{"formula": "monoclinic HfO2", "sg": "#14", "case": "Cr incorporated on the Hf sublattice (Cr_Hf), charge -2, spin 2, about C1 symmetry, nucleus: O with 2 Hf at 1.99 to 2.07 Å and 1 Cr at 2.00 Å, 2.0 Å from the atom with the most spin", "xc": "DD-PBE0 on HSE06 geometries", "remark": "the sign means little, as η is near 1", "¹⁷O quadrupole coupling constant [MHz]": 0.61}
{"formula": "HfSiO4", "sg": "#141", "case": "Si on the Hf site (Si_Hf), charge +2, spin 1, about C1 symmetry, nucleus: O with 1 Si at 1.67 Å and 1 Hf at 2.15 Å, 2.85 Å from the atom with the most spin", "xc": "r2SCAN on HSE06 geometries", "remark": "a lower, rearranged state exists", "¹⁷O quadrupole coupling constant [MHz]": -9.92, "net spin within the atom's Voronoi cell [electrons]": 0.634}
{"formula": "α-quartz SiO2", "sg": "P3221", "case": "N on O's site next to interstitial Cu, charge +1, spin 1/2, about C1 symmetry, nucleus: O with 2 Si at 1.61 to 1.63 Å, 2.82 Å from the atom with the most spin", "xc": "r2SCAN on HSE06 geometries", "¹⁷O quadrupole coupling constant [MHz]": -5.21, "net spin within the atom's Voronoi cell [electrons]": 0.006}
{"formula": "InGaZnO4", "sg": "#10", "case": "complex of Al incorporated on the Ga sublattice and the Ga vacancy (Al_Ga–V_Ga), Ga and Zn ordered in rows, charge -2, spin 1/2, about Cs symmetry, nucleus: O with 1 Al at 1.83 Å and 2 Zn at 2.08 Å, with the most spin", "xc": "r2SCAN on HSE06 geometries", "¹⁷O quadrupole coupling constant [MHz]": -9.09, "net spin within the atom's Voronoi cell [electrons]": 0.664}
{"formula": "alpha-Al2O3", "case": "Al vacancy (V_Al), charge +2, spin 3/2, about C1 symmetry, nucleus: O with 4 Al at 1.88 to 2.04 Å, 5.12 Å from the atom with the most spin", "xc": "DD-PBE0 on HSE06 geometries", "remark": "a lower, rearranged state exists; the state is in doubt; the sign means little, as η is near 1", "¹⁷O quadrupole coupling constant [MHz]": -1.02}
{"formula": "anatase TiO2", "sg": "I41/amd", "case": "Cu on Ti's site, charge -1, spin 1, about D2d symmetry, nucleus: O with 2 Ti at 1.90 to 1.91 Å and 1 Cu at 1.99 Å, 1.99 Å from the atom with the most spin, mean of 2 alike", "xc": "r2SCAN on HSE06 geometries", "¹⁷O quadrupole coupling constant [MHz]": 3.01, "net spin within the atom's Voronoi cell [electrons]": 0.174}
{"formula": "hexagonal La2O3", "sg": "P-3m1", "case": "F on O's site, charge 0, spin 1/2, on the O site with 6 La at a mean 2.73 Å, about C3v symmetry, nucleus: O with 4 La at 2.33 to 2.46 Å, 2.46 Å from the atom with the most spin, mean of 3 alike", "xc": "DD-PBE0 on HSE06 geometries", "remark": "this charge is never the stable one; the defect's images may have set the spin's place; the sign means little, as η is near 1", "¹⁷O quadrupole coupling constant [MHz]": 1.05}
{"formula": "ZnO", "case": "complex of F incorporated on the O sublattice and N incorporated on the O sublattice (F_O–N_O), charge +1, spin 1/2, about Cs symmetry, nucleus: O with 4 Zn at 1.97 to 1.99 Å, 3.16 Å from the atom with the most spin, mean of 2 alike", "xc": "r2SCAN on HSE06 geometries", "¹⁷O quadrupole coupling constant [MHz]": -0.90, "net spin within the atom's Voronoi cell [electrons]": 0.054}
{"formula": "tetragonal rutile SnO2", "case": "N incorporated on the O sublattice (N_O), charge +1, spin 1, about Cs symmetry, nucleus: O with 3 Sn at 2.07 to 2.08 Å, 2.73 Å from the atom with the most spin, mean of 2 alike", "xc": "r2SCAN on HSE06 geometries", "remark": "this charge is never the stable one", "¹⁷O quadrupole coupling constant [MHz]": 5.29, "net spin within the atom's Voronoi cell [electrons]": 0.077}
{"formula": "β-Ga2O3", "sg": "#12", "case": "complex of Si incorporated on the Ga sublattice and an O interstitial (Si_Ga–O_i), charge 0, spin 1/2, on the Ga site with 4 O at a mean 1.84 Å, about C1 symmetry, nucleus: O with 1 Si at 1.76 Å, 2 Ga at 1.92 to 2.02 Å and 1 O at 2.01 Å, 2.01 Å from the atom with the most spin", "xc": "DD-PBE0 on HSE06 geometries", "remark": "this charge is never the stable one; the sign means little, as η is near 1", "¹⁷O quadrupole coupling constant [MHz]": -2.29}